Computed values

Compound; Space group; Case; Method; Remark; Result
Mo/Si-terminated A15 Mo3Si(100) under a thin melt-quenched Al2O3 layer; -; 52 atoms/nm² layer, averaged over 2 samples, 95 Å² surface cell; r²SCAN; "not checked against measurements; a learned potential made the layer"; "k∥-conserving fraction of electron reflection 0.61; electron band-switching probability on reflection 0.47"
amorphous SiO2 with 4.1 OH per nm²; -; "reaction [C4H9O3P]H* + Ru(EtCp)(dmpd) → [C4H9O3P]Ru(EtCp)* + Hdmpd (Ru(EtCp)(dmpd) = (2,4-dimethylpentadienyl)(ethylcyclopentadienyl)ruthenium) at a full inhibitor layer of butylphosphonic acid (bound by BuPO3H2 + OH* → PC4H10O3* + H2O; 3.4 per nm²), 1.45 nm² cell"; HSE06-D3(BJ)//r2SCAN+rVV10; "not checked against measurements; one patch of a glass that a learned potential made; the slab has a lower form"; E(adsorbed products) − E(separated reactants) -0.20 eV
an isolated pair of neutral Ca and Y atoms; -; lowest electronic state found, head-on collision, by centre-of-mass energy; scalar-relativistic Hartree-Fock; not checked against measurements; "distance of closest approach at 1 eV 2.583 Å; distance of closest approach at 3 eV 2.237 Å; distance of closest approach at 10 eV 1.800 Å; distance of closest approach at 30 eV 1.448 Å; distance of closest approach at 100 eV 1.094 Å; distance of closest approach at 300 eV 0.822 Å"
gas-phase dissociative electron attachment e⁻ + ZrF4(NCMe) → ZrF3(NCMe) + F⁻; -; NCMe: acetonitrile; r2SCAN-D4//ωB97X-D3(BJ); not checked against measurements; Eth (thermochemical, 0 K) 3.38 eV
HF-facilitated splitting of the Si–N linkage of SiF3-NHSiH3 (a molecular model of silicon nitride) by water in aqueous media; -; 3 extra explicit H2O, [etchant] = 1 M, associative pathway; DLPNO-CCSD(T)/CBS//B3LYP-D4 plus ωB97M-V/SMD solvation; "this method missed its lab check; the change with temperature is unreliable; another path, with a much lower barrier, may be taken instead; rough, as its top isn't a saddle; ωB97M-V's Si-N barriers are far below those from measured etch rates"; base-10 logarithm of the per-bond Eyring rate in s⁻¹ at 80 °C and an etchant concentration of 1 mol L⁻¹ 5.4
interstitial H in amorphous In-Ga-Zn-O with an In:Ga:Zn atomic ratio of 5:1:6; -; Fermi level at the conduction band edge, relative to ½H2; HSE06 (relaxed in HSE06); "a learned potential made the glass; not checked against measurements"; "std. dev. over samples of E_f at the most stable site, charge +1 0.15 eV; sample-to-sample standard deviation of the defect formation energy at the lowest-energy site (q = -1, only hydride configurations counted at q = -1) 0.22 eV"
amorphous phase of In-Ga-Zn-O with 2:2:1 cation stoichiometry; -; "O atom (bonded to 1 Ga and 2 Zn; to 2 Ga and 2 Zn without the defect; 3.03 Å from the defect) at interstitial H (charge -1; as H on metal; nearest metals Ga at 1.6 Å, Ga at 2.4 Å, Zn at 2.5 Å, Zn at 3.0 Å and In at 3.5 Å)"; r²SCAN; "such values missed their lab check; a learned potential made the glass; usually not the lowest form at this charge; includes a lasting rearrangement of the glass"; "C_Q(¹⁷O) 3.87 MHz; ηQ 0.81"
single gas-phase pair of neutral Mg and Ar atoms; -; collision: head-on, energy: CM frame, electronic state: lowest found; scalar-relativistic ωB97M-V; not checked against measurements; "distance of closest approach at 1000 eV 0.4094 Å; distance of closest approach at 3000 eV 0.2468 Å"
bare Ru(0001); -; "reaction Ru(tmm)(CO)3 → C7H5O3Ru* + H* (by C-H scission; Ru(tmm)(CO)3 = tricarbonyl(trimethylenemethane)ruthenium) at a full inhibitor layer of 1-hexyne (bound by BuCCH → C6H9* + ½ H2; 6.3 per nm²), 1.57 nm² cell, gas at 10 Pa"; transition-state theory on r2SCAN+rVV10; "not checked against measurements; a structure isn't fully relaxed; from a constrained structure, not a true saddle; with estimated vibrations"; "log10 of the forward prefactor in s⁻¹ at 250 °C, with the adsorbed state as the initial state 12.5; log10(k/s⁻¹) from the adsorbed state at 250 °C -65.7"
CaIn; I4/mmm, #139; geometry optimized at the r²SCAN level; r2SCAN + spin-orbit coupling; -; "(ρ₀λ)_a, constant mean free path 37.5 ×10⁻¹⁶ Ω m²; c-axis ρ₀λ figure of merit in the constant-mean-free-path approximation 11.0 ×10⁻¹⁶ Ω m²; ratio λ/⟨σ⟩ of mean free path to direction-averaged conductivity (constant λ) 20.8 ×10⁻¹⁶ Ω m²"
the aqueous cleavage of the In-N bond of In(OH)2(H2O)-NH2 (a cluster model of InN) by acid hydrolysis with H3O⁺; -; 3 further explicit waters, etchant at 1 mol/L, hydrolysis; ωB97M-V/SMD//B3LYP-D4; "this method missed its lab check; the change with temperature is unreliable; the metal has fewer neighbors than in many solids, so may react far more easily than its film; the metal may hold too few waters; ωB97M-V's barriers on metals are below measured ones"; "effective activation Gibbs energy at 80 °C (maximum rise above the lowest preceding minimum, reactants included) 47.4 kJ/mol; base-10 logarithm of the per-bond Eyring rate in s⁻¹ at 80 °C and an etchant concentration of 1 mol L⁻¹ 5.9; effective activation Gibbs energy at 160 °C (maximum rise above the lowest preceding minimum, reactants included) 47.3 kJ/mol; base-10 logarithm of the per-bond Eyring rate in s⁻¹ at 160 °C and an etchant concentration of 1 mol L⁻¹ 7.2"
MeSH adsorbed on 4H-SiC(0001), with one OH on each top Si atom; -; 1.02 intact molecules per nm²; rev-vdW-DF2//r2SCAN+rVV10; "not checked against measurements; an idealized termination"; adsorption energy E_ads (negative = exothermic) -0.28 eV
thermal ALD of WSi2 on Si-terminated tetragonal WSi2(112) using W(CH3)6, SiHCl3 and H2 in sequence; -; doses: 10 Pa for 2 s then 100 Pa for 10 s then 100 Pa for 10 s, with 5 s purges; a mean-field microkinetic model on optB88-vdW//rev-vdW-DF2 (worse than guessing on published processes); "this model missed its lab check; growth from the precursor alone may be false; the model has no sink for the precursor's carbon, so any that stays limits growth; saturation is unsure, as dense layers rebuild the surface; no growth of WSi2, with solid C favoured; that may be false, as this functional puts deposition too far uphill"; "net Si GPC at 100 °C 0.00 atoms/nm²; net W GPC at 100 °C 0.00 atoms/nm²; net Si GPC at 200 °C 0.00 atoms/nm²; net W GPC at 200 °C 0.00 atoms/nm²"
EI fragmentation SiCl2(SH) + e⁻ → [SH]⁺ + SiCl2 + 2e⁻ (gas phase); -; -; PBE0-D3(BJ)//ωB97X-D3(BJ); not checked against measurements; Eth (thermochemical, 0 K) 12.55 eV
Si(100)-(2×1) slab with one OH at the same end of every dimer in a row and one H at the opposite end; -; Mg atom (bonded to 10 C, and to O of the surface) of intact adsorbed MgCp2, 0.85 nm⁻² coverage; r2SCAN on r2SCAN+rVV10 geometries; -; "initial-state Bader charge of Mg (no core hole) 1.68 e; final-state Bader charge of Mg, including the core-hole charge 2.16 e; gain in QTAIM electron population of the adsorbate due to the core hole (exaggerates the charge transfer) 0.12"
Ru(CH3C(O)CC(CH3)O)(acac) adsorbed on Ru/Si-terminated CsCl-type RuSi(110); -; acac: acetylacetonate; rev-vdW-DF2; -; "adsorbate net charge from Bader charge analysis -1.88 e; work function change upon adsorption at one adsorbate per 1.7 nm² -0.88 eV; maximum harmonic vibrational wavenumber of the adsorbate 3060 cm⁻¹"
gas-phase reaction In(CH2tBu)Cl2 → InCl2 + CH2tBu; -; -; a collision-limit estimate on CCSD(T)//PBE0-D3(BJ); not checked against measurements; "log10(k∞,max/s⁻¹) at 200 °C -8.9; log10(k∞,max/s⁻¹) at 300 °C -3.8; log10(k∞,max/s⁻¹) at 400 °C -0.2"
*CH3CH + *O → *CH2CH + *OH on W(110); -; -; rev-vdW-DF2; this method missed its lab check; activation energy relative to the separately adsorbed reactants 1.39 eV
TiN(100) (clean surface); -; "reaction Hf(NMe2)4 → C8H23HfN4* + H* (by C-H scission, on the surface's metal atoms; Hf(NMe2)4 = tetrakis(dimethylamido)hafnium) at a full inhibitor layer of bis(dimethylamino)dimethylsilane (bound by SiMe2(NMe2)2 → SiC4H12N* + C2H6N*; 1.1 per nm²), less one molecule per cell,, 1.78 nm² supercell, gas pressure 10 Pa"; transition-state theory on rev-vdW-DF2//r2SCAN+rVV10; "not checked against measurements; no path to this product was searched; with estimated vibrations"; "log10 of the net turnover frequency in s⁻¹ at 150 °C, neglecting competing reactions -15.8; log10 of the net turnover frequency in s⁻¹ at 250 °C, neglecting competing reactions -10.3; log10 of the net turnover frequency in s⁻¹ at 350 °C, neglecting competing reactions -6.7"
wurtzite GaN with Ti on 18.8% of the cation sites and compensating vacancies on 6.25% of the cation sites; -; stress-free, one quasi-random Ga36Ti9N48 cell, single domain; r²SCAN; not checked against measurements; "stiffness tensor element c11 293 GPa; stiffness tensor element c12 125 GPa; stiffness tensor element c13 97 GPa; stiffness tensor element c33 296 GPa; stiffness tensor element c44 80 GPa"
interstitial H in amorphous In-Ga-Zn-O with an In:Ga:Zn atomic ratio of 10:1:1; -; model 3 (177 atoms/cell); HSE06 (relaxed in HSE06) + transition-state theory with r2SCAN prefactors; "a learned potential made the glass; the activation energy is too high, to judge by measurements"; "log10 D (cm²/s) at 100 °C, q = +1 -18.0; log10 D (cm²/s) at 200 °C, q = +1 -14.4; log10 D (cm²/s) at 300 °C, q = +1 -12.1; log10 D (cm²/s) at 400 °C, q = +1 -10.5"
gas-phase dissociative ionization e⁻ + TaCl5(SMe2) → TaCl4(SMe2) + Cl⁺ + 2 e⁻; -; -; PBE0-D3(BJ)//ωB97X-D3(BJ); not checked against measurements; Eth (thermochemical, 0 K) 16.58 eV
(2×1)-O/Mo(110) with 1/2 ML of O at 3-fold sites; -; "reaction SiMe3(NMe2) → C5H14NSi* + H* (by C-H scission, on the surface's metal atoms; SiMe3(NMe2) = (dimethylamino)trimethylsilane), 1.12 nm² supercell, gas pressure 10 Pa"; transition-state theory on optB88-vdW//r2SCAN+rVV10; "r2SCAN+rVV10 missed its lab check on sticking probabilities; assumes that the H is carried off"; "log10 of the net turnover frequency in s⁻¹ at 150 °C, neglecting competing reactions 4.4; log10 of the net turnover frequency in s⁻¹ at 250 °C, neglecting competing reactions 4.2; log10 of the net turnover frequency in s⁻¹ at 350 °C, neglecting competing reactions 3.8; log10 of the net turnover frequency in s⁻¹ at 450 °C, neglecting competing reactions 3.4"
(10-12)[1-210] STGB in hcp Re; -; -; PBEsol; not checked against measurements; W_sep 6.80 J m-2
InNbS2; P-6m2, #187; geometry optimized at the r²SCAN level; r2SCAN + spin-orbit coupling + Boltzmann transport with a constant relaxation time; the same calculation in r2SCAN missed its lab check on Hall coefficients for a constant mean free path; "ordinary low-field Hall coefficient RH for B ∥ a at 295 K (negative for electrons) 1.98 ×10⁻¹⁰ m³/C; weak-field ordinary Hall constant at 295 K for a c-axis field (positive if hole-like) 1.27 ×10⁻¹⁰ m³/C; direction-averaged ordinary low-field Hall coefficient RH at 295 K (negative for electrons) 1.75 ×10⁻¹⁰ m³/C"
CN/Rh(211); -; lateral cell area: 1.07 nm²; rev-vdW-DF2; -; "ΔEf per adsorbate at θ = 0.9 nm⁻² (ref. CH4(g), NH3(g), H2(g)) 1.18 eV; ΔEf per adsorbate at θ = 2.8 nm⁻² (ref. CH4(g), NH3(g), H2(g)) 1.22 eV; ΔEf per adsorbate at θ = 3.7 nm⁻² (ref. CH4(g), NH3(g), H2(g)) 1.44 eV; ΔEf per adsorbate at θ = 5.6 nm⁻² (ref. CH4(g), NH3(g), H2(g)) 1.79 eV; ΔEf per adsorbate at θ = 7.5 nm⁻² (ref. CH4(g), NH3(g), H2(g)) 2.01 eV; ΔEf per adsorbate at θ = 8.4 nm⁻² (ref. CH4(g), NH3(g), H2(g)) 2.13 eV"
the gas-phase dissociation WOBr⁺ → WO + Br⁺; -; -; ωB97M-V//ωB97X-D3(BJ); "not checked against measurements; a ground state's spin is unsure"; dissociation energy at 0 K 6.99 eV
wurtzite GaN with Sb on 25% of the cation sites; -; stress-free, one quasi-random Ga36Sb12N48 cell; r2SCAN+rVV10; -; "average Bader charge of Ga 1.65 e; average Bader charge of Sb 1.51 e; average Bader charge of N -1.61 e"
Langmuir–Hinshelwood step H* + TiF4* → TiF3* + HF* over silicon-terminated C49-TiSi2(021) (a < c < b cell); -; -; optB88-vdW//rev-vdW-DF2; "the same calculation in rev-vdW-DF2 missed its lab check; only an estimate, as no saddle converged"; activation energy relative to the separately adsorbed reactants 1.86 eV
antipolar orthorhombic (Pbca) HfO2 with Lu on 6.25% of the cation sites and compensating vacancies on 1.56% of the O sites; -; stress-free, one quasi-random Hf30Lu2O63 cell; r2SCAN+rVV10; -; "effective coordination number of lutetium 6.4; mean interatomic distance from Lu to its bonded neighbors 2.214 Å; effective coordination number of hafnium 6.8; mean interatomic distance from Hf to its bonded neighbors 2.131 Å; effective coordination number of oxygen 3.4; mean interatomic distance from O to its bonded neighbors 2.133 Å"
amorphous Al2SiO5 network; -; one N2 molecule, at the bottleneck of one simulation cell, within a ring of 4 Al, 2 Si and 6 O, centered 1.95 Å from the nearest atom of the unperturbed glass, shortest contact N···O 2.46 Å; r2SCAN+rVV10; "a learned potential made the glass; bonds of the glass change"; "hop distance over the barrier 4.5 Å; maximum net displacement of a glass atom in the jump over the barrier 0.3 Å; hopping barrier for that one jump from its shallower minimum, using coarser settings 1.54 eV; energy barrier for that single jump from its lower-energy side at coarser settings 1.74 eV"
H-precovered Al0.25Ga0.75N(0001), reaction site excepted; -; reaction CH3* + H* → CH4(g) (recombinative desorption) at two neighbouring top atoms (Ga-CH3 and Ga-H), H adatoms at 0.75 per surface atom, 1.04 nm² cell; r2SCAN+rVV10; one random arrangement of the alloy; "ZPE correction to Ea -0.08 eV; change in the reaction energy on including ZPE, with the products fully separated 0.01 eV"